At the ωB97X-D3(BJ) level, the insertion reaction SiHCl3 + SiHCl → SiHCl2SiHCl2 in the gas phase shows an internuclear distance R(Si-Cl) of the ruptured bond in the reaction product of 3.53 angstrom, a Si–Cl Mayer bond order in the product (broken bond) of 0.03, a Si-Si distance (new bond in the product) of 2.32 Å, a Si-Si Mayer bond order (new bond in the product) of 0.90, a product Si-Cl bond length (bond formed by the reaction) of 2.04 angstrom and a Mayer's bond order for the new silicon-chlorine bond in the reaction product of 1.18. At the ωB97X-D3(BJ) level, the transition structure for formation of HfCl3F and SiClF3 via gas-phase ligand exchange of HfCl4 with SiF4 (S = 0 pathway) shows a Si-Cl distance (forming bond) of 2.32 angstrom and a Mayer bond order (MBO) of the Si–Cl bond being formed of 0.68. According to ωB97X-D3(BJ), the reactant complex of the gas-phase ligand exchange ScCp2Cl + Si2H6 → ScHCp2 + SiH3SiH2Cl (multiplicity = 1) has a Si-Cl bond distance (bond that forms during the reaction) of 3.17 angstrom and a Mayer bond order (MBO) of the Si–Cl bond created during the reaction of 0.06. According to ωB97X-D3(BJ), the prereaction complex for the ligand exchange SnCl2(g) + SiH(CH3)3(g) → SnHCl(g) + SiCl(CH3)3(g) (multiplicity = 1) has a Si-Cl bond distance (bond that forms during the reaction) of 3.74 angstrom and a Mayer bond order (MBO) of the Si–Cl bond created during the reaction of 0.00.